First-principles data

compound  space group  system  functional  remark  result
NaZnSb  F-43m  -  HSE06  -  theoretical smallest direct gap 0.806 eV
NiC2N2SeS  Cm  +3% uniaxial strain along [010]  HSE06  -  theoretical band gap 2.45 eV
Zr2RuAl3  R-3m  -  PBEsol  -  resistivity at 300 K 58.6 μΩ cm
tetragonal CaMgBi  I4/mmm  -  LDA (VWN)  -  theoretical band gap 0.00 eV
rhombohedral alumina (Al2O3)  R3m  in the Ga2O3 lattice  r2SCAN  -  mean distance to the nearest neighbour 1.937 Å; mean distance from the Al site to its first shell of neighbours 1.982 Å
rhombohedral AgYSSe  R3m  -  PBEsol+D3(BJ)+SOC  -  lowest optical phonon at the zone centre (negative if imaginary) 66.44 cm⁻¹
triclinic Ta8MnMo  P-1  under 10 GPa pressure  TM  -  density of states within about 0.2 eV of the Fermi level 0.880 states/eV per atom
orthorhombic Hf5ZrGa2N2  Amm2  in the ZrV5Ga2N2 lattice  PET-MAD-S 1.6 (machine-learned potential)  -  lowest optical phonon at the zone centre (negative if imaginary) 96.13 cm⁻¹
rhombohedral W3Mo3SnGe  R3  in the Nb3Mo3SnGe lattice  HISS  -  theoretical band gap 0.00 eV
tetragonal ScAlGa  I4/mmm  -  PET-OMat-S (machine-learned potential)  -  bulk modulus 82 GPa
rhombohedral Pd5Pb  R32  -  SCAN+rVV10  -  formation energy -0.16 eV/atom
V6CoPd  Pm-3  -  SCAN  -  volume 12.8 Å³/atom
rhombohedral CdHfAs2  R-3m  -  PBEsol  -  formation energy -0.39 eV/atom
monoclinic In2AlGaS4  C2  -  PBE0  doubtful: it includes the strain energy of another functional's geometry  energy of mixing from InAlS2 and InGaS2 in the C2 structure 0.363 meV/atom
tetragonal MgIn2ZrN4  I-42m  -  r2SCAN  -  lattice constant a 4.931 Å; lattice constant c 9.797 Å; density 5.594 g/cm³; mean distance to the nearest neighbour 2.104 Å
orthorhombic LaAuZn2Ga  F222  -  SevenNet-0 (machine-learned potential)  -  highest zone-centre vibration of the computed cell 197.3 cm⁻¹